DFT results

Within TASK on r2SCAN+rVV10 geometries, a short-circuited Mo(110)/HfO2(001)/Mo(110) capacitor with a polar Pca2_1 film (8 cation planes thick, bcc Mo strained to fit the film, abrupt single-domain model, polarization counted from cubic fluorite, with 1/2 H added for each outermost cation at its top interface) (remark: not checked against measurements; such voltages were far off in lab checks, mostly with the wrong sign) is found to have a built-in potential difference at zero D field (electron SBH, top minus bottom) of -0.11 V.
the dissociation of adsorbed Ni(CO)4 into adsorbed Ni(CO)3 and CO on mixed Ni/Si-terminated NiSi(111) precovered with 7.8 nickel atoms per nm² (1.16 nm² cell) was studied in harmonic transition-state theory on RPBE//rev-vdW-DF2 (remark: the saddle is mainly another motion than the bond's breaking; may be too fast, as any rise to the separated fragments isn't counted), where its log10 of the fraction of gas-phase collisions with the surface that lead to reaction at 300 °C equals 0.0.
An In atom (bonded to 5 O; 3.93 Å from the defect) at an O vacancy (charge +2; the missing O was bonded to 2 Ga and 1 Zn; nearest metals Ga at 2.3 Å, Zn at 2.4 Å, Ga at 2.6 Å, Ga at 3.5 Å and Ga at 3.6 Å) in amorphous InGaZnO_x (In/Ga/Zn molar ratio 1/4/1) was studied in LAK on r2SCAN geometries (remark: such values missed their lab check, which had only other elements; a learned potential made the glass), where its C_Q (e²qQ/h) of ¹¹⁵In equals -217 MHz.
Within HSE06, a vanadium-for-Al substitution in alpha-Al2O3 (R-3c) (net spin 2 μB at charge 0 and 3 μB at charge -1) (remark: such values missed their lab check) is found to have an emission FWHM at 0 K for electron capture in charge state 0 of 0.77 eV and a FWHM at 0 K of the luminescence from hole capture by a centre of charge -1 of 0.76 eV.